Calculated properties

C16H4Cl4As4 (P-1, No. 2), at a pressure of 1.5 GPa; rVV10 (remark: doubtful: the k-mesh, or the interpolation on it, may be too coarse); lattice parameter a 5.498 angstrom; lattice constant b 7.539 angstrom; length of lattice vector c 9.503 angstrom; mean nearest-neighbour distance 1.428 angstrom; mean distance between the arsenic site and the 2 closest atoms 1.921 angstrom
Cd2Pb2S3Te (P4mm, No. 99); r2SCAN meta-GGA; lattice parameter a 4.311 angstrom; length of lattice vector c 11.45 angstrom; crystal density 6.738 g/cc; mean nearest-neighbour distance 2.634 angstrom